Task: estimate the PET-OMat-S (machine-learned potential) result for Ti4Co5Al (space group P4/mmm).
Answer: second-order elastic constant C44 74.69 GPa, ν (Hill average) 0.304, longitudinal sound speed in the polycrystalline material 6.144 km/s, transverse elastic wave velocity in the polycrystal 3.258 km/s and Debye temperature derived from elastic moduli 461.6 K

Task: estimate the TASK result for BaSiCl6 (space group Fm-3m) (remark: doubtful).
Answer: orientationally averaged effective hole mass (harmonic average) 3.546 mₑ

Q: What does GW (G0W0 from r2SCAN) give for wolframite-type MgWO4 (space group P2/c)?
A: The theoretical direct band gap is 5.444 eV.
In the lab, it shows a band gap of 4.06 eV (wolframite, direct, optical absorption).

Q: What does r2SCAN+D3(BJ) give for SPF3 (space group Pnma)?
A: The theoretical direct band gap is 3.384 eV.

Q: What does vdW-DF give for Cu3NbSe3Te (space group R3m)?
A: The formation enthalpy is -0.4 eV/atom.

Task: estimate the HSE06 result for MgAgAlSe3 (space group Cc).
Answer: E − E(Cm order, 71% unlike pairs) -9.007 meV/atom

Task: estimate the r2SCAN+D3(BJ) result for Ga4Al4TeSe7 (space group P3m1) (+0.75% biaxial strain parallel to (0001)).
Answer: orientationally averaged effective hole mass (harmonic average) 0.290 mₑ, strain energy Es 1.017 meV/atom and avg. in-plane stress (+ = tension) 0.899 GPa

Q: What does MACE-MPA-0 (machine-learned potential) give for Ti2In (space group Cmcm)?
A: The average volume per atom is 19 Å3/atom.